Within DFT (PBEsol), Mn substituting for Ti in Ti2Mo3Si3 (C2/c) (1 in 8) is found to have a substitution energy of 1.20 eV.